First-principles data

| compound | space group | system | method | remark | result |
|---|---|---|---|---|---|
| CdHg3ZnTe5 | R3m | (11-20) surface, 9.1 Å film | r2SCAN | - | computed band gap 1.3 eV |
| hexagonal BaNi3Zn2 | P6/mmm | neutral point defect Vac_Zn, 36-atom host supercell, chemical potentials taken from the elemental phases | r2SCAN | - | defect formation enthalpy ΔH_f 1.5 eV |
| tetragonal ZnCN2 | I-42d | - | PBEsol | - | computed smallest valence-to-conduction band gap at the same k-point 3.862 eV |
| tetragonal YCuBC | P4/nmm | (100) surface, 7.1 Å thin film | r²SCAN+rVV10 | - | density of states within about 0.2 eV of the Fermi energy 0.391 states/eV per atom |
| triclinic MgCu2Zn10 | P-1 | neutral point defect Mg_Cu, 26-atom host supercell, chemical potentials taken from the elemental phases | SevenNet-l3i5 (machine-learned potential) | - | defect formation enthalpy ΔH_f 0.4 eV |
| PtTeSe4 | - | point defect Li_Pt in a sheet, doped with 25% lithium | LDA | - | computed width of the largest electronic gap close to E_F 0.725 eV; computed energy gap between occupied and unoccupied states 0.000 eV |
| orthorhombic Sr2SiO4 | Fddd | (001) surface, 12.9 Å thin film | HISS | - | ionization potential 7.4 eV |
| AgNCO | P21/m | sheet, 2 layers | vdW-DF-C09 | - | electron affinity 4.2 eV |
| monoclinic CaV2O5 | P21/m | - | SCAN | - | largest local spin magnetic moment μ_spin 0.987 μB |
| orthorhombic Sr2CaIr | Pnma | (010) surface, 9.7 Å thin film | HSE06 | doubtful: it includes the strain energy of another functional's geometry | surface energy σ 0.4 J/m2 |
| orthorhombic NbPt2 | Immm | (100) surface, 5.6 Å thin film | r²SCAN+SOC | - | work function Φ 4.7 eV |
| monoclinic Cd4S3Se | C2/m | - | PBEsol | - | density of states within about 0.4 eV of the Fermi energy 0.225 states/eV per atom |